Simulation summary

r²SCAN run on tetragonal Li2CoSn5 in I-42d finished: total magnetic moment per atom = 0.00 μB/atom
r2SCAN+U run on cubic ZnCoFe4O8 in F-43m finished: elastic shear modulus = 74 GPa, E = 195 GPa [observed: Co0.5Zn0.5Fe2O4 (alloy, Fd-3m): Young's modulus = 164 GPa (polycrystal, sintered, measured density 5.19 g/cm3)]
r²SCAN run on monoclinic CaCoCrVSe6 in Cm finished: energy relative to the most stable decomposition products = 66 meV atom⁻¹, cohesive energy (E_coh) = 3.98 eV/atom
r²SCAN run on (001) tetragonal Na2MgMn2P2F2 surface in I4/mmm (remark: may be polar) finished: specific surface energy = 1.37 J/m^2